DFT results

Within hybrid DFT (HSE06), Y3Au2CuAl3 (P-62m, no. 189) is found to have a computed band gap of 0.00 eV.
Cd2Zn3STe4 (R3m, no. 160) was studied in r2SCAN+rVV10, where its computed band gap equals 0.58 eV.